According to rev-vdW-DF2, N(CH3)3 adsorbed on Al-terminated NiAl(100) has a nearest-neighbour N_ads–Al_surf distance of 2.19 angstrom and a C-N bond length of the adsorbed species of 1.49 angstrom.